Simulation summary

DFT (r2SCAN) run on Sr₇ZrSi₆O₂₁ (R3̄) (remark: has imaginary modes) finished: most imaginary phonon frequency = -51 cm-1, highest phonon frequency = 1070 cm-1, highest longitudinal phonon frequency at gamma = 1067 cm-1
DFT (r2SCAN) run on GdBiO₃ (Cm) (remark: has imaginary modes) finished: most imaginary phonon frequency = -15 cm-1, highest phonon frequency = 619 cm-1, highest longitudinal phonon frequency at gamma = 619 cm-1
DFT (r2SCAN) run on Pt₂Si₃ (P6₃/mmc) (remark: has imaginary modes) finished: most imaginary phonon frequency = -25 cm-1, highest phonon frequency = 411 cm-1
DFT (r2SCAN) run on Ba3Sc(CO3)F7 (Cmcm) (remark: has imaginary modes) finished: most imaginary phonon frequency = -19 cm-1, highest phonon frequency = 1605 cm-1, highest longitudinal phonon frequency at gamma = 1605 cm-1
DFT (r2SCAN) run on CuMgPtO₄ (Imma) (remark: has imaginary modes) finished: most imaginary phonon frequency = -19 cm-1
DFT (r2SCAN) run on BaO₂ (Cmce) (remark: has imaginary modes) finished: most imaginary phonon frequency = -45 cm-1, highest phonon frequency = 886 cm-1
DFT (r2SCAN) run on Ba(O₂)₃ (C2/c) (remark: has imaginary modes) finished: most imaginary phonon frequency = -19 cm-1
DFT (r2SCAN) run on Ba₂YNbO₆ (Fm3̄m) (remark: has imaginary modes) finished: most imaginary phonon frequency = -79 cm-1, highest phonon frequency = 808 cm-1
r²SCAN+U run on CaWSbO₆ (C2/c) (remark: has imaginary modes) finished: most imaginary phonon frequency = -88 cm-1, highest phonon frequency = 731 cm-1, highest longitudinal phonon frequency at gamma = 721 cm-1
DFT (r2SCAN) run on Ba₂LaBiO₆ (I4/m) (remark: has imaginary modes) finished: most imaginary phonon frequency = -62 cm-1, highest phonon frequency = 659 cm-1
DFT (r2SCAN) run on Gd₃Si₂S₈Br (C2/c) (remark: has imaginary modes) finished: most imaginary phonon frequency = -16 cm-1, highest phonon frequency = 576 cm-1, highest longitudinal phonon frequency at gamma = 575 cm-1
DFT (r2SCAN) run on CaGa2GeO6 (C2/c) (remark: has imaginary modes) finished: most imaginary phonon frequency = -36 cm-1, highest phonon frequency = 870 cm-1, highest longitudinal phonon frequency at gamma = 870 cm-1